transition-state theory on r²SCAN+rVV10 run on amorphous Al2O3 with 7.2 OH per nm², reaction C6H4N3* + H* → benzotriazole at a full inhibitor layer of benzotriazole (bound by benzotriazole + OH* → C6H4N3* + H2O; 3.6 per nm²), 1.11 nm² cell (remark: this method missed its lab check on layers' densities and losses; one patch of a glass that a learned potential made; other bonds change too; the slab has a lower form) finished: log10(k_−1/s⁻¹) for the reverse step at 250 °C = 11.8, activation energy from the local Arrhenius slope for gaseous product desorption at 250 °C = 1.53 eV, log10(A_des / s⁻¹) for the gaseous product at 250 °C = 17.7, log10 k in s⁻¹ for the product desorption step at 250 °C = 3.0
ωB97X-D3(BJ) run on reaction intermediate of ZnCl2 + AlI3 → ZnClI + AlClI2 (ligand exchange, gas phase), singlet state, after bond formation but before bond cleavage finished: entropy with respect to the infinitely separated reactants (298 K, 1 bar) = -150.8 J/(mol K), Zn···I separation in the additional bonding contact between the reactants = 2.69 Å, Mayer bond order for the additional inter-reactant Zn-I bond = 0.58, Hirshfeld group charge Q of the atoms originating from the first reactant = -0.08 e
transition-state theory on rev-vdW-DF2//r²SCAN+rVV10 run on bare TiN(100) slab, reaction [C6H6N]* + Mo(PhEt)2 → [C6H6N]Mo(PhEt)* + PhEt (Mo(PhEt)2 = bis(ethylbenzene)molybdenum) at a full inhibitor layer of aniline (bound by aniline → C6H6N* + ½ H2; 4.5 per nm²), less one molecule per cell,, 10 Pa gas pressure, 1.78 nm² cell (remark: not checked against measurements; a structure isn't fully relaxed; no saddle was found; the products lie above the transition state; with estimated vibrations) finished: log10 of the reaction probability at 250 °C = -15.0
PBEsol run on t-phase ZrO2 (space group P42/nmc) with 3.12 cation% Ga and 3.12 cation% Ta, stress-free, Zr30GaTaO64 SQS supercell, one configuration (remark: not checked against measurements) finished: shortest pseudocubic lattice parameter = 5.061 Å, pseudocubic lattice parameter bpc, with apc ≤ bpc ≤ cpc = 5.063 Å, pseudocubic long-axis length = 5.184 Å
RPBE//r²SCAN+rVV10 run on otherwise unpassivated InP(110) surface, reaction C2H5* → H* + C2H4(g) (β-hydride elimination; the group's β H atom goes to a surface P atom that is bonded to its site) at two bonded surface atoms (In-C2H5 and bare P), cell cross-section 1.47 nm² parallel to the surface (remark: not checked against measurements; the reference surface relaxed to a lower form) finished: reaction energy including product desorption = 0.24 eV, energy of reaction to the adsorbed products (desorption not included) = 0.51 eV, energy of desorption of the gaseous product = -0.27 eV
HSE06 on r²SCAN+rVV10 geometries run on (21-30)-oriented 180° domain wall in GaN with the wurtzite structure, kinked IDB*, kink spacing 2½ cells, migrating by kink motion, -1% biaxial strain perpendicular to the polar axis (remark: not checked against measurements) finished: domain wall formation energy (DWE) = 375 mJ/m², ΔE‡ for a one-step displacement of the whole domain wall, per wall area = 225.4 mJ/m²
PBE0-D3(BJ)//ωB97X-D3(BJ) run on Cl-loss channel forming HfClBr2⁻ in DEA to gaseous HfCl2Br2 (remark: not checked against measurements) finished: thermochemical threshold at 0 K = 3.96 eV
HSE06 on r²SCAN geometries run on a-In–Ga–Zn–O with cation ratio In:Ga:Zn = 1:3:2, Ga atom (bonded to 4 O at 1.83 to 1.92 Å), non-defective cell, melt-quench realization 4 (remark: such values missed their lab check; a learned potential made the glass) finished: ⁷¹Ga quadrupolar coupling constant C_Q = 22.4 MHz